Calculated properties

orthorhombic MgGe<sub>5</sub>O<sub>6</sub> (Pmm2) / r2SCAN+rVV10 / density: 4.651 g/cm³ / mean distance to the nearest neighbour: 1.951 Å / lattice constant a: 3.952 Å / lattice constant b: 9.632 Å / mean distance from Ge to its 4 nearest neighbours: 2.055 Å
InAg3 (I4/mmm) / PBE / density: 9.583 g/cm³ / mean distance to the nearest neighbour: 2.979 Å / lattice constant a: 4.213 Å / lattice constant c: 8.560 Å / mean distance from In to its 12 nearest neighbours: 2.995 Å / mean distance from Ag to its 12 nearest neighbours: 2.995 Å
monoclinic In<sub>5</sub>AlN<sub>4</sub>As<sub>2</sub> (Cm) / PBE / density: 5.996 g/cm³ / mean distance to the nearest neighbour: 2.187 Å / lattice constant a: 14.07 Å / lattice constant b: 3.655 Å / lattice constant c: 9.049 Å / β of the conventional cell: 106.2 °
hexagonal AlB<sub>5</sub>N<sub>6</sub> (P-62m) / rVV10 / density: 2.320 g/cm³ / mean distance to the nearest neighbour: 1.493 Å / lattice constant a: 4.545 Å / lattice constant c: 6.604 Å / mean distance from B to its 3 nearest neighbours: 1.477 Å / mean distance from Al to its 3 nearest neighbours: 1.733 Å
tetragonal AlInN<sub>2</sub> (P4/mmm) / PBEsol / density: 6.574 g/cm³ / mean distance to the nearest neighbour: 2.205 Å / mean distance from Al to its 6 nearest neighbours: 2.205 Å / mean distance from In to its 6 nearest neighbours: 2.205 Å
In3GaO6 (R3) / PBEsol / density: 7.092 g/cm³ / mean distance to the nearest neighbour: 2.050 Å / lattice constant a: 5.393 Å / lattice constant c: 14.23 Å / mean distance from In to its 6 nearest neighbours: 2.193 Å / mean distance from Ga to its 6 nearest neighbours: 2.027 Å
monoclinic K<sub>8</sub>Ag<sub>2</sub>Au<sub>2</sub>Bi<sub>3</sub>Sb (Cm) / PBE / density: 4.777 g/cm³ / mean distance to the nearest neighbour: 3.197 Å / lattice constant a: 15.41 Å / lattice constant b: 10.76 Å / lattice constant c: 8.239 Å / β of the conventional cell: 121.7 °
monoclinic Hf<sub>4</sub>TeS<sub>3</sub>O<sub>20</sub> (Pm) / PBE / density: 4.530 g/cm³ / mean distance to the nearest neighbour: 1.668 Å / lattice constant a: 6.988 Å / lattice constant b: 5.659 Å / lattice constant c: 11.66 Å / β of the conventional cell: 91.47 °
rhombohedral MgCdSn<sub>2</sub>O<sub>6</sub> (R3) / PBEsol / density: 6.480 g/cm³ / mean distance to the nearest neighbour: 2.065 Å / lattice constant a: 5.399 Å / lattice constant c: 14.32 Å / mean distance from Mg to its 6 nearest neighbours: 2.115 Å / mean distance from Cd to its 6 nearest neighbours: 2.348 Å
tetragonal MgCd<sub>2</sub>ZnS<sub>4</sub> (I-4) / PBEsol / density: 4.048 g/cm³ / mean distance to the nearest neighbour: 2.393 Å / lattice constant a: 5.668 Å / lattice constant c: 11.30 Å / mean distance from S to its 4 nearest neighbours: 2.455 Å
tetragonal Cs<sub>2</sub>LiAgCl<sub>4</sub> (P4mm) / PBEsol / density: 3.755 g/cm³ / mean distance to the nearest neighbour: 2.696 Å / lattice constant a: 4.910 Å / lattice constant c: 9.585 Å / mean distance from Ag to its 5 nearest neighbours: 2.626 Å / mean distance from Li to its 5 nearest neighbours: 2.518 Å
triclinic Zr<sub>2</sub>HfTiO<sub>8</sub> (P1) / r2SCAN / density: 6.537 g/cm³ / mean distance to the nearest neighbour: 1.987 Å / lattice constant a: 5.071 Å / lattice constant b: 5.084 Å / lattice constant c: 5.343 Å / mean distance from Ti to its 5 nearest neighbours: 1.951 Å
hexagonal YAgSi (P-62m) / PBE / density: 6.186 g/cm³ / mean distance to the nearest neighbour: 2.784 Å / lattice constant a: 7.056 Å / lattice constant c: 4.200 Å / mean distance from Si to its 9 nearest neighbours: 2.861 Å
monoclinic Ga<sub>5</sub>AlP<sub>6</sub> (Cm) / PBEsol / density: 3.854 g/cm³ / mean distance to the nearest neighbour: 2.353 Å / lattice constant a: 14.29 Å / lattice constant b: 3.837 Å / lattice constant c: 9.173 Å / β of the conventional cell: 105.9 °
monoclinic InGaScAl<sub>3</sub>N<sub>6</sub> (Cm) / PBEsol / density: 4.572 g/cm³ / mean distance to the nearest neighbour: 1.930 Å / lattice constant a: 11.93 Å / lattice constant b: 3.240 Å / lattice constant c: 7.623 Å / β of the conventional cell: 103.5 °
CdPb2Cl6 (P-31m) / PBEsol / density: 4.816 g/cm³ / mean distance to the nearest neighbour: 2.690 Å / lattice constant a: 7.034 Å / lattice constant c: 5.951 Å / mean distance from Pb to its 6 nearest neighbours: 2.873 Å
tetragonal Zn<sub>2</sub>CdF<sub>2</sub>Br<sub>4</sub> (I4/mmm) / PBEsol / density: 4.543 g/cm³ / mean distance to the nearest neighbour: 2.325 Å / lattice constant a: 7.540 Å / lattice constant c: 7.725 Å / mean distance from Cd to its 2 nearest neighbours: 2.639 Å / mean distance from Zn to its 2 nearest neighbours: 1.931 Å
NaLiTaNbO6 (R3) / PBE / density: 5.682 g/cm³ / mean distance to the nearest neighbour: 1.983 Å / lattice constant a: 5.389 Å / lattice constant c: 13.94 Å / mean distance from Nb to its 3 nearest neighbours: 1.902 Å / mean distance from Ta to its 3 nearest neighbours: 1.916 Å
HgZnSnSe2S2 (C2) / PBEsol / density: 5.700 g/cm³ / mean distance to the nearest neighbour: 2.410 Å / lattice constant a: 7.961 Å / lattice constant b: 10.87 Å / lattice constant c: 5.675 Å / β of the conventional cell: 133.9 °
rhombohedral Ag<sub>4</sub>Bi<sub>4</sub>Se<sub>7</sub>S (R3m) / PBEsol / density: 8.196 g/cm³ / mean distance to the nearest neighbour: 2.809 Å / lattice constant a: 8.228 Å / lattice constant c: 19.20 Å / mean distance from Se to its 6 nearest neighbours: 2.875 Å / mean distance from S to its 6 nearest neighbours: 2.807 Å
B8P3N5 (Cm) / PBEsol / density: 3.263 g/cm³ / mean distance to the nearest neighbour: 1.660 Å / lattice constant a: 9.792 Å / lattice constant b: 5.593 Å / lattice constant c: 4.636 Å / β of the conventional cell: 90.02 °
rhombohedral Cd<sub>2</sub>AlCr<sub>3</sub>S<sub>8</sub> (R-3m) / PBE / density: 4.012 g/cm³ / mean distance to the nearest neighbour: 2.441 Å / lattice constant a: 7.314 Å / lattice constant c: 17.80 Å / mean distance from Cr to its 6 nearest neighbours: 2.429 Å / mean distance from Al to its 6 nearest neighbours: 2.432 Å
MoW2Fe3Ge2 (Pmmm) / PBE / density: 11.53 g/cm³ / mean distance to the nearest neighbour: 2.648 Å / lattice constant a: 3.759 Å / lattice constant b: 3.920 Å / lattice constant c: 7.588 Å / mean distance from Mo to its 12 nearest neighbours: 2.734 Å
tetragonal Fe<sub>3</sub>CuCo<sub>4</sub>Mn<sub>4</sub>Ni<sub>4</sub> (I4mm) / PBE / density: 8.075 g/cm³ / mean distance to the nearest neighbour: 2.453 Å / lattice constant a: 5.778 Å / lattice constant c: 11.35 Å / mean distance from Fe to its 8 nearest neighbours: 2.458 Å / mean distance from Cu to its 8 nearest neighbours: 2.509 Å
orthorhombic K<sub>4</sub>SbP<sub>2</sub> (Cmcm) / PBE / density: 2.364 g/cm³ / mean distance to the nearest neighbour: 3.045 Å / lattice constant a: 5.083 Å / lattice constant b: 12.00 Å / lattice constant c: 15.67 Å / mean distance from Sb to its nearest neighbour: 2.516 Å
Al2TaNbO8 (Cm) / PBE / density: 5.139 g/cm³ / mean distance to the nearest neighbour: 1.848 Å / lattice constant a: 16.18 Å / lattice constant b: 3.615 Å / lattice constant c: 5.037 Å / β of the conventional cell: 90.04 °
monoclinic Pt<sub>6</sub>SiGe<sub>3</sub> (C2/m) / PBE / density: 14.48 g/cm³ / mean distance to the nearest neighbour: 2.578 Å / lattice constant a: 12.39 Å / lattice constant b: 3.399 Å / lattice constant c: 7.719 Å / β of the conventional cell: 90.28 °
tetragonal CsGeI<sub>3</sub> (P4/mbm) / PBE / density: 4.497 g/cm³ / mean distance to the nearest neighbour: 3.222 Å / lattice constant a: 8.456 Å / lattice constant c: 6.055 Å / mean distance from Ge to its 6 nearest neighbours: 3.009 Å
rock-salt HfC / PBE / density: 12.61 g/cm³ / mean distance to the nearest neighbour: 2.323 Å / mean distance from Hf to its 6 nearest neighbours: 2.324 Å [experiment: density 12.7 g/cm³ (ceramic, 298 K)]
monoclinic SnSiGe<sub>2</sub>O<sub>8</sub> (P2) / PBEsol / density: 6.122 g/cm³ / mean distance to the nearest neighbour: 1.835 Å / lattice constant a: 4.401 Å / lattice constant b: 5.361 Å / lattice constant c: 4.833 Å / β of the conventional cell: 92.14 °
Cs4Ga3BSe12 (P1) / PBE / density: 4.113 g/cm³ / mean distance to the nearest neighbour: 2.596 Å / lattice constant a: 6.793 Å / lattice constant b: 7.921 Å / lattice constant c: 13.27 Å / mean distance from B to its 4 nearest neighbours: 2.077 Å
cubic Ca<sub>4</sub>Se<sub>3</sub>S (Pm-3m) / PBEsol / density: 3.639 g/cm³ / mean distance to the nearest neighbour: 2.904 Å / lattice constant a: 5.808 Å / mean distance from S to its 6 nearest neighbours: 2.904 Å / mean distance from Se to its 6 nearest neighbours: 2.904 Å